Calculated properties

DFT-LDA run on perovskite SrHfO3 with 1 La for Sr and 1 Na for Sr in 8 formula units, lowest arrangement found, stress-free, space group Pm, pseudocubic axes a ≤ b ≤ c (remark: not checked against measurements; includes local shifts around the defects) finished: avg. Hf polar shift ∥ a = 0.000 Å, avg. Hf polar shift ∥ b = 0.010 Å, mean Hf polar displacement ⟨u_c⟩ = 0.023 Å, ionic polarization calculated from formal charges = 5.7 μC/cm²